- trigonal W2SSe2Te in P3m1, P3m1 order with 17% unlike pairs: r2SCAN+D3(BJ) (remark: doubtful: a label or description may not fit the structure that was computed) energy relative to the P3m1 order with 22% unlike pairs -1.938 meV/atom